Simulation summary

| crystal | space group | functional | mean separation ⟨d⟩ between scandium and its 6 closest neighbors [Å] |
|---|---|---|---|
| Sc3La2P4As | Imm2, #44 | r2SCAN | 2.805 |